First-principles data

La8RuAg2N [P-1]
functional: DFT (r2SCAN)
N-site V_zz: 1.82 ×10²¹ V/m²
EFG asymmetry parameter η at the N site: 0.83
magnitude of the N quadrupole coupling constant: 0.897 MHz
highest-frequency N NQR line: 0.860 MHz

MnGaAlSe₄ [#82]
functional: r²SCAN+rVV10
Mn-site V_zz: 1.15 ×10²¹ V/m²
EFG asymmetry parameter η at the Mn site: 0.01
magnitude of the Mn quadrupole coupling constant: 9.16 MHz
highest-frequency Mn NQR line: 2.75 MHz
Ga-site V_zz: -0.53 ×10²¹ V/m²
EFG asymmetry parameter η at the Ga site: 0.04

SrLaAgAu [#38]
functional: DFT (r2SCAN)
Sr-site V_zz: 2.40 ×10²¹ V/m²
EFG asymmetry parameter η at the Sr site: 0.64
magnitude of the Sr quadrupole coupling constant: 17.7 MHz
highest-frequency Sr NQR line: 2.85 MHz
La-site V_zz: 5.19 ×10²¹ V/m²
EFG asymmetry parameter η at the La site: 0.42

Mn2Ni [I41/amd]
functional: DFT (r2SCAN)
Ni-site V_zz: 1.16 ×10²¹ V/m²
EFG asymmetry parameter η at the Ni site: 0.73
magnitude of the Ni quadrupole coupling constant: 4.56 MHz
highest-frequency Ni NQR line: 2.48 MHz

Rb₂CuBr₄ [#123]
functional: r²SCAN+U+rVV10
Rb-site V_zz: 1.26 ×10²¹ V/m²
EFG asymmetry parameter η at the Rb site: 0.76
magnitude of the Rb quadrupole coupling constant: 4.08 MHz
highest-frequency Rb NQR line: 2.23 MHz
Cu-site V_zz: -5.28 ×10²¹ V/m²
EFG asymmetry parameter η at the Cu site: 0.00

Sc5Ag [Cm]
functional: DFT (r2SCAN)
Ag-site V_zz: -4.48 ×10²¹ V/m²
EFG asymmetry parameter η at the Ag site: 0.06

Ba₈RhZn₂ [#12]
functional: r²SCAN+rVV10
Rh-site V_zz: 1.54 ×10²¹ V/m²
EFG asymmetry parameter η at the Rh site: 0.56
Zn-site V_zz: 3.71 ×10²¹ V/m²
EFG asymmetry parameter η at the Zn site: 0.53
magnitude of the Zn quadrupole coupling constant: 10.9 MHz
highest-frequency Zn NQR line: 3.13 MHz

InRh₄S₈ [#216]
functional: DFT (r2SCAN)
In-site V_zz: 0.00 ×10²¹ V/m²
Rh-site V_zz: -3.61 ×10²¹ V/m²
EFG asymmetry parameter η at the Rh site: 0.00